tetragonal MnFeNi2 (space group P4/mmm); PBEsol; lattice constant a 3.496 Å; lattice constant c 3.539 Å